## orthorhombic AgAuSn8 intermetallic (space group C222, No. 21), +2% equibiaxial strain in (100)
r2SCAN meta-GGA results
remark: doubtful
DOS within ~0.2 eV of E_F: 0.418 states/eV per atom
energy relative to the unstrained structure: 5.674 meV/atom

## tetragonal LaAgBi2 intermetallic (space group P4/nmm, No. 129)
N12 results
remark: doubtful: it relaxed to a cell whose proportions differ from the given one's by over 8%
lowest zone-centre optic mode frequency (negative when imaginary): 39.12 cm⁻¹

## NbRuAs (space group F-43m)
OFR2 results
hole conductivity effective mass (directional harmonic mean): 0.617 mₑ

## trigonal ordered Hg0.375Zn0.625S0.875Se0.125 (space group P3m1, No. 156)
PET-MAD-S 1.6 (machine-learned potential) results
V/N: 22.3 Å³/atom

## rhombohedral SnIn2S2Te2 (space group R3m, No. 160)
r2SCAN+rVV10 results
V/N: 26.9 Å³/atom

## tetragonal MnRh2Al3 intermetallic (space group P4/mmm, No. 123)
DFT (PBEsol) results
DOS within ~0.2 eV of E_F: 0.478 states/eV per atom
spin polarization ratio near the Fermi energy: -63.20 %
G_Hill: 101.8 GPa
polycrystalline Young's modulus (Hill): 258.1 GPa
C11: 316.9 GPa
C12: 141.0 GPa

## MgLu2HfO6 (space group R3)
DFT-LDA results
mean high-frequency relative permittivity: 4.201
zero-frequency electronic refractive index (directional average): 2.050
birefringence n_∥ − n_⊥ relative to the optic axis: -0.058

## trigonal ordered Cd0.75Mg0.25S0.25Te0.75 (space group P3m1, No. 156)
DFT-LDA results
V/N: 30.6 Å³/atom

## rhombohedral ordered Sn0.5Ge0.25Si0.25 (space group R3m, No. 160)
HSE06 hybrid DFT results
computed band gap E_g: 0.00 eV

## orthorhombic Hf2Ta2CN2 (space group Imm2, No. 44)
PET-OMat-S (machine-learned potential) results
remark: without LO-TO splitting
ω_max(Γ): 625 cm⁻¹

## hexagonal strontium cadmium silicide SrCdSi (space group P6_3/mmc, No. 194)
WC results
DOS within ~0.2 eV of E_F: 0.184 states/eV per atom

## normal spinel copper(II) gallate
SOGGA results
magnetization M: 0.14 Bohr magnetons per atom